Simulation summary

Compound  Space group  Theory  Result  experiment
MgCdZn3Se5  R3m  r²SCAN+rVV10  density 4.98 g/cm³; energy above competing phases 27 meV/atom; cohesive energy 3.08 eV/atom  -
Mg2ZrIn4  I4/mmm  r²SCAN+rVV10  density 5.98 g/cm³; energy above competing phases 9 meV/atom; cohesive energy 3.15 eV/atom; states at Fermi level 0.26 per eV per atom  -
WZ InP  -  r²SCAN+rVV10  density 4.75 g/cm³; energy above competing phases -247 meV/atom; cohesive energy 3.44 eV/atom  InP (F-43m): cohesive energy = 3.48 eV per atom; InP (cubic -43m, F-43m): density = 4787 kg/m³
La16NiAu23Al7At  P1  r²SCAN  density 10.27 g/cm³; energy above competing phases 52 meV/atom; states at Fermi level 0.59 per eV per atom  -
Cu3TaTe4  P-43m  r²SCAN  density 6.91 g/cm³; energy above competing phases -91 meV/atom; cohesive energy 3.92 eV/atom  -
tetragonal BaLaHOF2  No. 129  r²SCAN+rVV10  density 5.20 g/cm³; cohesive energy 5.53 eV/atom  -
orthorhombic Mo16Ga5Al7B16  No. 35  r²SCAN  density 7.42 g/cm³; energy above competing phases 89 meV/atom; cohesive energy 5.54 eV/atom; states at Fermi level 0.31 per eV per atom  -
rhombohedral La12RuIr6  No. 148  r²SCAN  density 8.40 g/cm³; energy above competing phases 0 meV/atom; cohesive energy 5.73 eV/atom; states at Fermi level 0.52 per eV per atom  -